Calculations on triclinic SnPb5O8 (P-1) with r²SCAN+rVV10 yield a mixing energy relative to Sn3O4 and Pb3O4 in the P21/c structure of -108.3 meV per atom.
Calculations on a neutral vacancy on the In sublattice (next to 1 Co and 8 In) in trigonal CoIn8 (P31m) (indium-rich, 27 atoms/cell) with DFT-LDA (remark: doubtful: it includes the strain energy of another functional's geometry) yield a formation energy E_f of 0.81 eV.
Calculations on a neutral vacancy on the C sublattice (site 1 of 9) in monoclinic Ge5Si2C9 (Pm) (pure-element reservoirs, 32-atom supercell) with HSE (remark: doubtful: it includes the strain energy of another functional's geometry) yield a formation energy E_f of 0.15 eV.
Calculations on a (010)-oriented orthorhombic FeCo2B surface (Pnma) (16.3 Å thick film) with HISS (remark: doubtful) yield a work function of 4.05 eV.
With HSE, we obtain for a (10-10)-oriented rhombohedral Sc4AgCu2Ga surface (R-3m) (5.4 Å thick film) a calculated energy gap of 0.00 eV.
Calculations on TaW2Mo2 (R-3m) with GGA-PBEsol yield a DOS within ~0.2 eV of E_F of 0.426 states/eV per atom, a shear modulus (VRH average) of 126.3 GPa, a Young's modulus (Voigt–Reuss–Hill average) of 329.8 GPa, an elastic tensor component C11 of 443.1 GPa, an elastic tensor component C12 of 193.4 GPa and an elastic tensor component C13 of 207.7 GPa.
Calculations on neutral O in an interstitial position in rhombohedral TiW (R3) (tungsten-rich, 32 atoms/cell) with r²SCAN+D3(BJ)-ATM (remark: doubtful: it includes the strain energy of another functional's geometry) yield a formation energy E_f of -3.14 eV.
Calculations on a neutral vacancy on the In sublattice (site 5 of 5) in tetragonal Sr3ScIn12 (P4/mmm) (calculated in a cell of 32 atoms) with r²SCAN yield a mean outward displacement of first-shell atoms from the defect site of -0.058 Å and a largest displacement of a host atom of 0.265 Å.
With PET-OMat-S (machine-learned potential), we obtain for Ba2PtSi (Amm2) a volume per atom of 31.8 Å³ per atom.
Calculations on a (100)-oriented tetragonal CaRhSb2 surface (P4/nmm) (4.3 Å thick film) with GGA-PBEsol (remark: doubtful) yield a DOS within ~0.2 eV of E_F of 0.843 states/eV per atom.
Calculations on a (100)-oriented tetragonal Pt3In surface (I4/mmm) (8.1 Å thick film) with r²SCAN+SOC yield a DOS within ~0.2 eV of E_F of 0.786 states/eV per atom.
Calculations on the (010) surface of InGa2Sb3 (Cmc21) (11.4 Å film) with HISS yield an electron affinity χ of 4.01 eV.
With r²SCAN, we obtain for Zr substituting for La (site 1 of 2) in orthorhombic La3Ru (Pnma) (doped with 8.33% zirconium) a DOS within ~0.4 eV of E_F of 1.110 states/eV per atom.
With r²SCAN, we obtain for a (100)-oriented orthorhombic BaAgSi surface (Immm) (6.7 Å thick film) an average nearest-neighbor distance ⟨d_NN⟩ of 2.751 Å, a film thickness (nucleus to nucleus) of 4.424 Å and a shortest interatomic distance of 2.233 Å.
With MACE-MPA-0 (machine-learned potential), we obtain for the (110) surface of Ca3ZrPd4 (P4/mmm) (12.0 Å film) a specific surface energy of 0.76 J/m2.
With GGA-PBEsol, we obtain for monoclinic Ba2RuO2Se2 (C2/m) a maximum site-projected spin moment of 1.120 μB.